Calculated properties

Within DFT-HSE06, Mg$_{4}$La$_{2}$AuAg in No. 38 (remark: doubtful: it includes the strain energy of another functional's geometry) is found to have an E$_{f}$ of -0.4 eV atom⁻¹.

a La$_{2}$Cu$_{6}$P$_{3}$(10$\bar{1}$0) slab in No. 189 (6.2 Å film) was studied in BEEF-vdW, where its electronic DOS in a window of about ±0.2 eV centered on the Fermi energy equals 0.433 states/eV per atom.

Within r2SCAN-L, a neutral Tc vacancy in LiTcF6 in Fm-3m (32-atom cell) is found to have an electronic DOS in a window of about ±0.4 eV centered on the Fermi energy of 1.434 states/eV per atom.

A substitutional Mn impurity at the Sn site in L12 Pd$_{3}$Sn (1 in 8) was studied in r2SCAN+rVV10, where its ΔE$_{sub}$ equals 0.8 eV.